Simulation summary

H-covered Ge(111), reaction SiH3(g) + H* → SiH4(g) (abstraction by a radical) at a surface Ge atom, 1.25 nm² cell
functional: RPBE//r2SCAN+rVV10
remark: r2SCAN+rVV10 missed its lab check on barriers; its electronic state is in doubt; no saddle was found; the barrier from the intact adsorbed state is unknown
energetic span of the reaction path, desorption included (largest rise from any state to a later one): 0.00 eV

an extra Al atom in amorphous Zn2SiO4, charge +3, mean over cells' lowest sites
functional: r2SCAN meta-GGA
remark: a learned potential made the glass
Q<sub>B</sub>(Al): 2.59 e
net magnetic moment (spin): 0 μB

AlMe3 adsorbed on bare α-Al2O3(0001), undissociated, 0.73 molecules/nm²
functional: rev-vdW-DF2//r2SCAN+rVV10
remark: not checked against measurements; counts from the monomer, though the vapour can be largely dimers; at best metastable, as a reacted form is lower in r2SCAN+rVV10
E<sub>ads</sub> (negative for stable adsorption): -3.52 eV

B1 MgO with 1 substitutional Ca on the Mg sublattice per 16-formula-unit supercell, stress-free, space group Im-3m, pseudocubic axes a ≤ b ≤ c
functional: DFT (PBEsol)
remark: the same calculation in PBEsol on the r2SCAN+rVV10 structure missed its lab check
electronic dielectric constant along a: 3.26
ε^∞_bb: 3.26
c-axis electronic dielectric constant: 3.26

Nb2N (P-31m), dissolved Ag, rich limits set by the pure elements or spontaneous vacancies, ignoring other compounds
functional: r2SCAN meta-GGA
remark: this method missed its lab check
Nb-rich equilibrium activation enthalpy of diffusion via V_Nb, with its most stable site as the zero of energy: 5.97 eV
activation energy for Nb-vacancy-mediated diffusion at equilibrium under N-rich conditions, referenced to the most stable site: 4.39 eV

the gas-phase dissociative ionization e⁻ + OCH3 → HCHO⁺ + H + 2 e⁻, parent molecule: methoxy radical
functional: CCSD(T)//ωB97X-D3(BJ)
remark: not checked against measurements
thermochemical threshold at 0 K: 11.70 eV

CH<sub>3</sub>CCHC(CH<sub>3</sub>)O on the Al-terminated (001) surface of θ-phase CuAl<sub>2</sub>
functional: rev-vdW-DF2
remark: this method missed its lab check
formation energy E<sub>f</sub> with respect to gaseous CH<sub>4</sub>, H<sub>2</sub>O and H<sub>2</sub>: 3.40 eV

F/a-SiO<sub>2</sub> at 4.1 F atoms nm⁻², C atom (bonded to H and 2 N) of intact adsorbed imidazole, 0.69 nm⁻² coverage
functional: HSE06 ΔSCF on r2SCAN+rVV10 geometries
remark: not checked against measurements; one small patch, and a learned potential made the glass; the surface is metastable, as it has a lower form
core-level C 1s binding-energy shift (relative to C bonded to H and 2 N in gaseous imidazole): 1.48 eV

amorphous InGaZnO4 of low density (5.53 g/cm³), In atom (bonded to 5 O; to 6 O without the defect; 2.46 Å from the defect) at interstitial H (charge -1; as H on metal; nearest metals Ga at 1.6 Å, In at 2.5 Å, In at 2.5 Å, Zn at 2.6 Å and Ga at 2.6 Å)
functional: r2SCAN meta-GGA
remark: not checked against measurements; a learned potential made the glass; usually not the lowest form at this charge; without the cell's charged background, about 0.2 eV higher per unit of positive charge; with the core hole its sign may differ
initial-state In 1s core-level binding energy shift relative to the In average in the defect-free film: 0.26 eV
In 1s BE shift (initial state only, same atom, defective minus pristine): 0.12 eV

an O vacancy in amorphous Ga-Zn oxide (Ga:Zn = 1:2), 156-atom sample no. 1, Fermi level at the conduction band minimum, against ½O2
functional: HSE06 hybrid DFT
remark: a learned potential made the glass; not checked against measurements
sum of the lowest formation energy and the long-range migration barrier, charge +2: 4.49 eV

N + Mg system (two neutral atoms in free space), lowest state found, E(AB) − E(A) − E(B)
functional: scalar-relativistic r2SCAN
remark: not checked against measurements
interaction energy at a separation of 0.3 Å: 917.2 eV
interaction energy at a separation of 0.35 Å: 640.4 eV
interaction energy at a separation of 0.4 Å: 454.5 eV
interaction energy at a separation of 0.45 Å: 327.8 eV
interaction energy at a separation of 0.5 Å: 240.2 eV
interaction energy at a separation of 0.6 Å: 135.5 eV

HCHO adsorbed on W(110)
functional: detailed balance with unit sticking on optB88-vdW//rev-vdW-DF2
remark: the same calculation in rev-vdW-DF2 missed its lab check on binding energies
log10 k<sub>des</sub> (s⁻¹) at 200 °C: -7.6
log10 k<sub>des</sub> (s⁻¹) at 300 °C: -3.3
log10 k<sub>des</sub> (s⁻¹) at 400 °C: -0.3

In-Ga-Zn oxide (amorphous, 1:4:1 metal atomic ratio), Zn atom (bonded to 4 O; 3.57 Å from the defect) at an O vacancy holding one H (charge -1; as H on metal; the missing O was bonded to 1 In and 2 Ga; nearest metals Ga at 1.5 Å, In at 1.6 Å, Ga at 2.3 Å, Ga at 3.3 Å and Zn at 3.6 Å)
functional: r2SCAN meta-GGA
remark: such values missed their lab check; a learned potential made the glass; metals trap two of the electrons, and in HSE06 such forms are almost never as stable as charge +1
⁶⁷Zn quadrupolar coupling constant C_Q: 30.9 MHz
electric-field-gradient (EFG) asymmetry η: 0.39

amorphous In-Ga oxide (In:Ga = 1:1), In atom (bonded to 5 O at 2.06 to 2.37 Å), defect-free, quenched sample 4
functional: r2SCAN meta-GGA
remark: such values missed their lab check, which had only other elements; a learned potential made the glass
C_Q(¹¹⁵In): 203 MHz
electric-field-gradient (EFG) asymmetry η: 0.70

an isolated pair of neutral Ar and Zn atoms, lowest electronic state found, the interaction energy over the bare nuclei's repulsion
functional: scalar-relativistic r2SCAN
remark: not checked against measurements
screening function of the repulsive pair potential at 1.8 Å: 0.000943
screening function of the repulsive pair potential at 2 Å: 0.000572
screening function of the repulsive pair potential at 2.2 Å: 0.000357
screening function of the repulsive pair potential at 2.4 Å: 0.000224
screening function of the repulsive pair potential at 2.6 Å: 0.000139
screening function of the repulsive pair potential at 2.8 Å: 8.43e-05

cluster of 3 Cu atoms on Mo(110) precovered with 0.5 ML of O at threefold sites in a (2×1) pattern, most favorable adsorption geometry found, cluster unreacted with the surface
functional: DFT (PBEsol)
remark: the same calculation in r2SCAN+rVV10 missed its lab check; rests on an intact structure that is metastable against reacting with the surface
energy required to detach a single atom from the cluster onto the bare surface as an isolated adatom: 0.43 eV